near-interface O vacancy with 2 N substituting for 2 adjacent O in model 2 of a-SiO2 on a-InGaZnO4, within non-crystalline InGaZnO4, 0.5 Å from interface no. 1 | HISS (remark: one site in one model; a metastable level in HSE06; the same calculation in HSE06 missed its lab check) | E_t − E_v (+3/+2), a-InGaZnO4 1.82 eV | E_t − E_v (+2/+1), a-InGaZnO4 1.05 eV